First-principles data

trigonal thallium mercury indium bromide (TlHgInBr$_{6}$) (P312)
functional: LDA
remark: doubtful: it includes the strain energy of another functional's geometry
formation energy: -0.9 eV per atom

trigonal zinc mercury telluride (ZnHg$_{5}$Te$_{6}$) (P31m)
functional: GGA-PBEsol
formation energy: -0.2 eV per atom

cubic Zr-Pt-Cu-Al compound ZrPtCuAl (F$\bar{4}$3m)
functional: GGA-PBEsol
formation energy: -0.8 eV per atom

orthorhombic Hf-Ni-Zn compound Hf$_{3}$Ni$_{2}$Zn$_{9}$ (Immm)
functional: r²SCAN
formation energy: -0.3 eV per atom